DFT results

[PBEsol] Sc2ZrTiAu8 (#139): mean atomic volume = 18 Å³/atom
[PBEsol] ScZn2Ge (#123): D(E) averaged from about 0.2 eV below to about 0.2 eV above E_F = 0.276 states/eV per atom, mean carrier speed at the Fermi energy = 8.562 10⁵ m/s, arithmetic mean of the Voigt and Reuss shear moduli = 61.02 GPa, VRH-averaged elastic modulus E = 150.0 GPa, c11 = 174.3 GPa, c12 = 69.43 GPa
[r2SCAN] Zr2PdGa (#123): formation energy from the elements = -0.6 eV atom⁻¹
[HSE06] SnSiO4 (I-4), at 7.5 GPa: calculated VBM–CBM gap = 4.8 eV
[r2SCAN] Ti2NiAl3 (R-3m), on the lattice of Ti2PdAl3 (remark: doubtful: a missing or small moment may come from starting with too little spin, or none; without LO-TO splitting): ω_max(Γ) = 500 cm-1
[r2SCAN] Hg5BeSe2Te4 (#156): formation energy from the elements = -0.2 eV atom⁻¹
[HSE06] HfZrMoIr (#216): c44 = 74.69 GPa, isotropic Poisson ratio (VRH) = 0.296, longitudinal wave velocity of the polycrystalline aggregate = 4.957 km s⁻¹, polycrystalline transverse sound velocity = 2.670 km s⁻¹, θ_D^el = 341.5 K
[HSE06+D3] ScInS3 (#11), +1.5% uniaxial strain along [010]: calculated VBM–CBM gap = 2.8 eV
[PBEsol+DMFT] NbCoNiAl (#216), at 1.5 GPa: long-time d-shell moment in the paramagnet (maximum over sites) = 0.466 Bohr magnetons, largest unscreened (instantaneous) d-shell local moment = 1.720 Bohr magnetons, quasiparticle mass enhancement factor m*/m_b = 1.554
[PET-MAD-S 1.6 (machine-learned potential)] Sr2GeO4 (I4/mmm), +1% biaxial strain in the (001) plane: energy difference ΔE with respect to the unstrained lattice = 1.703 meV/atom, mean in-plane stress σ_∥ (positive = tensile) = 2.057 GPa
[r2SCAN] BaTi2N3 (#71): mean atomic volume = 13 Å³/atom
[PBEsol] BeCdSi2As4 (#82): lowest zone-center optical phonon frequency (negative if imaginary) = 70.66 cm-1